First-principles data

a-InGaZnO₄ obtained at a quenching rate of 270 K ps⁻¹, O atom (bonded to 2 In and 2 Zn; 3.39 Å from the defect) at interstitial H (charge +1; as a hydroxyl; nearest metals In at 2.5 Å, Zn at 2.5 Å, Zn at 2.7 Å, Zn at 2.7 Å and In at 2.7 Å) by r2SCAN (remark: such values missed their lab check; a learned potential made the glass) => electric quadrupole coupling constant C_Q of the O-17 nucleus -2.28 MHz, EFG asymmetry parameter η 0.75
TiSi₂ [Cmcm, No. 63], Cl_Si, the 4c Si site whose nearest neighbor is Si at 2.51 Å by PBEsol + defect scattering theory (remark: not checked against measurements) => orientationally averaged specific residual resistivity (dilute limit) 40.0 μΩ cm per at.%
the gas-phase dissociative electron attachment e⁻ + PdO(OH) → PdO + OH⁻ by ωB97M-V//ωB97X-D3(BJ) (remark: not checked against measurements) => 0 K thermochemical threshold energy 0.82 eV
amorphous Al2O3 with 7.2 F per nm², C atom (in CH3; bonded to 3 H, and to Al of the surface) of reacted GaMe3 (split into C2H6Ga (on F) and CH3 (on Al)), coverage 0.90 per nm² by HSE06 ΔSCF on r²SCAN+rVV10 geometries (remark: its lab check passed, but had no case like this; one small patch, and a learned potential made the glass; the surface is metastable, as it has a lower form; other products may be lower) => binding energy Eb of the carbon 1s level with respect to the vacuum level of the surface without adsorbates (calibrated to one measured line) 289.89 eV
free-standing brookite TiO₂(100) slab with 6 cation layers, indexed on a 9.2 × 5.4 × 5.1 Å cell, with 1 H2O taken up on each face per 28 Å² cell by LDA on r²SCAN+rVV10 geometries (remark: not checked against measurements; sensitive to the arrangement of H) => magnitude of the vacuum potential step across the slab 0.00 eV
isolated neutral Cl–Ru diatomic system, lowest electronic state found, head-on collision, by centre-of-mass energy by scalar-relativistic r²SCAN (remark: not checked against measurements) => r_min at 1000 eV 0.553 Å, r_min at 3000 eV 0.379 Å
NH* + O* → OH* + N* on the Si-terminated PtSi(011) surface (b < a < c) by rev-vdW-DF2 (remark: the barrier may be too low, as DFT didn't follow the whole path) => dTS(N-H), breaking bond 1.39 Å, dTS(H-O), forming bond 1.18 Å, abs(ν_imag) at the TS, rigid slab 1098 cm^-1, transition-state net Bader charge of the adsorbate -2.25 e, zero-point energy correction to the forward activation energy -0.13 eV
Hf₀.₅Zr₀.₅O₂ in the polar orthorhombic phase (space group Pca2_1, No. 29) with uncompensated V_O on 3.12% of O sites, stress-free, one quasi-random Hf16Zr16O62 cell, lowest unconstrained path found for polarization reversal in 32 formula units by r2SCAN (remark: not checked against measurements; a path that begins at a vacancy wasn't tried) => polarization reversal barrier 57.3 meV per formula unit